DFT results

r2SCAN meta-GGA gives BaIrAgGa<sub>2</sub> in P4/mmm a barium 5p occupation number per atom of 5.9, a barium 5p band centre (filled states only, Fermi level at zero) of -14.50 eV, an iridium 5d occupation number per atom of 8.1, an iridium 5d band centre (filled states only, Fermi level at zero) of -3.20 eV, a silver 4d occupation number per atom of 9.9 and a silver 4d band centre (filled states only, Fermi level at zero) of -4.83 eV.
r2SCAN meta-GGA gives La<sub>2</sub>FeGe<sub>3</sub> in Fmmm a germanium 4s occupation number per atom of 1.3, a germanium 4s band centre (filled states only, Fermi level at zero) of -8.73 eV, a germanium 4p occupation number per atom of 2.9 and a germanium 4p band centre (filled states only, Fermi level at zero) of -2.74 eV.
r2SCAN meta-GGA predicts that La<sub>2</sub>ScPd<sub>4</sub>Si<sub>3</sub> in P-4m2 has a palladium 4d occupation number per atom of 9.2, a palladium 4d band centre (filled states only, Fermi level at zero) of -3.86 eV, a silicon 3p occupation number per atom of 3.0 and a silicon 3p band centre (filled states only, Fermi level at zero) of -2.98 eV.
r2SCAN+U predicts that Cr<sub>2</sub>PaMoO<sub>8</sub> in C2 has a molybdenum 4d occupation number per atom of 3.5, a VBM-referenced center of mass of the occupied Mo 4d partial DOS of -4.69 eV, an oxygen 2p occupation number per atom of 4.8 and a VBM-referenced center of mass of the occupied O 2p partial DOS of -3.90 eV.
r2SCAN meta-GGA gives AgCuTiSe<sub>3</sub> in P2<sub>1</sub>/m a selenium 4p occupation number per atom of 4.7 and a VBM-referenced center of mass of the occupied Se 4p partial DOS of -3.52 eV.
r2SCAN meta-GGA predicts that Zr3Pd4Bi2Sb2 in I-42m has a zirconium 4d occupation number per atom of 2.9, a VBM-referenced center of mass of the occupied Zr 4d partial DOS of -2.43 eV, a palladium 4d occupation number per atom of 9.2, a VBM-referenced center of mass of the occupied Pd 4d partial DOS of -3.86 eV, a bismuth 6s occupation number per atom of 1.7 and a VBM-referenced center of mass of the occupied Bi 6s partial DOS of -11.19 eV.
r2SCAN meta-GGA gives LiPa<sub>2</sub>O<sub>5</sub> in C2/c a protactinium 6d occupation number per atom of 1.5, a protactinium 6d band centre (filled states only, Fermi level at zero) of -6.49 eV, a protactinium 5f occupation number per atom of 1.5, a protactinium 5f band centre (filled states only, Fermi level at zero) of -3.77 eV, an oxygen 2p occupation number per atom of 4.7 and an oxygen 2p band centre (filled states only, Fermi level at zero) of -5.41 eV.
r2SCAN meta-GGA predicts that La<sub>3</sub>Zn<sub>2</sub>Ga<sub>9</sub> in Immm has a lanthanum 5d occupation number per atom of 2.4, a lanthanum 5d band centre (filled states only, Fermi level at zero) of -2.44 eV, a lanthanum 4f occupation number per atom of 0.2, a lanthanum 4f band centre (filled states only, Fermi level at zero) of -1.69 eV, a zinc 3d occupation number per atom of 9.9 and a zinc 3d band centre (filled states only, Fermi level at zero) of -7.62 eV.
r2SCAN meta-GGA gives CsPtUO6 in Imma a cesium 5p occupation number per atom of 5.9, a cesium 5p band centre (filled states only, Fermi level at zero) of -6.84 eV, a platinum 5d occupation number per atom of 7.2, a platinum 5d band centre (filled states only, Fermi level at zero) of -4.40 eV, a uranium 6d occupation number per atom of 1.7 and a uranium 6d band centre (filled states only, Fermi level at zero) of -3.60 eV.
r2SCAN+rVV10 gives AgTi2Te4 in P-1 a silver 4d occupation number per atom of 9.9, a silver 4d band centre (filled states only, Fermi level at zero) of -4.60 eV, a titanium 3d occupation number per atom of 2.8, a titanium 3d band centre (filled states only, Fermi level at zero) of -2.11 eV, a tellurium 5s occupation number per atom of 1.8 and a tellurium 5s band centre (filled states only, Fermi level at zero) of -11.42 eV.
r2SCAN meta-GGA predicts that Sc2PtAu in Fm-3m has a scandium 3d occupation number per atom of 1.8, a scandium 3d band centre (filled states only, Fermi level at zero) of -2.75 eV, a platinum 5d occupation number per atom of 9.0, a platinum 5d band centre (filled states only, Fermi level at zero) of -3.61 eV, a gold 5d occupation number per atom of 9.6 and a gold 5d band centre (filled states only, Fermi level at zero) of -5.41 eV.
r2SCAN meta-GGA predicts that Na<sub>3</sub>MnCr<sub>3</sub>Se<sub>8</sub> in R-3m has a manganese 3d occupation number per atom of 5.3, a VBM-referenced center of mass of the occupied Mn 3d partial DOS of -3.49 eV, a chromium 3d occupation number per atom of 4.7, a VBM-referenced center of mass of the occupied Cr 3d partial DOS of -2.21 eV, a selenium 4p occupation number per atom of 4.8 and a VBM-referenced center of mass of the occupied Se 4p partial DOS of -2.75 eV.
r2SCAN meta-GGA gives Pd4AgZn5 in P4/mmm a palladium 4d occupation number per atom of 9.6, a palladium 4d band centre (filled states only, Fermi level at zero) of -3.40 eV, a silver 4d occupation number per atom of 9.9, a silver 4d band centre (filled states only, Fermi level at zero) of -5.42 eV, a zinc 3d occupation number per atom of 10 and a zinc 3d band centre (filled states only, Fermi level at zero) of -7.61 eV.
r2SCAN+rVV10 gives C<sub>6</sub>H<sub>4</sub>Ag<sub>2</sub>N<sub>4</sub> in P2<sub>1</sub>/c a hydrogen 1s occupation number per atom of 0.7 and a VBM-referenced center of mass of the occupied H 1s partial DOS of -7.17 eV.
r2SCAN meta-GGA predicts that KGdF<sub>4</sub> in Pnma has a fluorine 2p occupation number per atom of 5.6 and a VBM-referenced center of mass of the occupied F 2p partial DOS of -1.31 eV.
r2SCAN+rVV10 predicts that K<sub>3</sub>Y<sub>3</sub>ZrTe<sub>8</sub> in R-3m has a tellurium 5p occupation number per atom of 4.8 and a VBM-referenced center of mass of the occupied Te 5p partial DOS of -1.92 eV.
r2SCAN meta-GGA predicts that BaZn(CO<sub>3</sub>)F<sub>2</sub> in P6<sub>3</sub>/m has an oxygen 2p occupation number per atom of 4.9, a VBM-referenced center of mass of the occupied O 2p partial DOS of -3.21 eV, a fluorine 2p occupation number per atom of 5.8 and a VBM-referenced center of mass of the occupied F 2p partial DOS of -2.22 eV.
r2SCAN+rVV10 gives Rb2KSnBr5 in Cmc21 a rubidium 4p occupation number per atom of 6.0, a VBM-referenced center of mass of the occupied Rb 4p partial DOS of -10.61 eV, a potassium 3p occupation number per atom of 6.0, a VBM-referenced center of mass of the occupied K 3p partial DOS of -13.38 eV, a tin 5s occupation number per atom of 1.9 and a VBM-referenced center of mass of the occupied Sn 5s partial DOS of -5.33 eV.
r2SCAN meta-GGA gives Y<sub>4</sub>CS<sub>3</sub> in Cmmm an yttrium 4d occupation number per atom of 2.0, a carbon 2p occupation number per atom of 3.4, a carbon 2p band centre (filled states only, Fermi level at zero) of -2.32 eV, a sulfur 3p occupation number per atom of 4.7 and a sulfur 3p band centre (filled states only, Fermi level at zero) of -5.10 eV.
r2SCAN meta-GGA predicts that Sr7Re4O19 in C2/m has a rhenium 5d occupation number per atom of 4.1, a VBM-referenced center of mass of the occupied Re 5d partial DOS of -6.40 eV, an oxygen 2p occupation number per atom of 5.0 and a VBM-referenced center of mass of the occupied O 2p partial DOS of -4.68 eV.
r2SCAN+rVV10 gives C11H9N3O2S in P21 a carbon 2p occupation number per atom of 2.7, a VBM-referenced center of mass of the occupied C 2p partial DOS of -5.51 eV, a hydrogen 1s occupation number per atom of 0.6, a VBM-referenced center of mass of the occupied H 1s partial DOS of -6.90 eV, an oxygen 2p occupation number per atom of 4.3 and a VBM-referenced center of mass of the occupied O 2p partial DOS of -4.87 eV.
r2SCAN meta-GGA predicts that Bi<sub>2</sub>PdZrO<sub>6</sub> in C2 has a zirconium 4d occupation number per atom of 1.7, a VBM-referenced center of mass of the occupied Zr 4d partial DOS of -4.16 eV, an oxygen 2p occupation number per atom of 5.0 and a VBM-referenced center of mass of the occupied O 2p partial DOS of -3.36 eV.
r2SCAN meta-GGA gives TiZnSn in Amm2 a titanium 3d occupation number per atom of 3.2, a titanium 3d band centre (filled states only, Fermi level at zero) of -1.58 eV, a zinc 3d occupation number per atom of 9.9, a zinc 3d band centre (filled states only, Fermi level at zero) of -7.71 eV, a tin 5s occupation number per atom of 1.5 and a tin 5s band centre (filled states only, Fermi level at zero) of -8.15 eV.
r2SCAN meta-GGA gives LaYPdCu in Amm2 a lanthanum 5d occupation number per atom of 2.3, a lanthanum 5d band centre (filled states only, Fermi level at zero) of -2.06 eV, a lanthanum 4f occupation number per atom of 0.2, a lanthanum 4f band centre (filled states only, Fermi level at zero) of -1.93 eV, an yttrium 4d occupation number per atom of 1.9 and an yttrium 4d band centre (filled states only, Fermi level at zero) of -1.86 eV.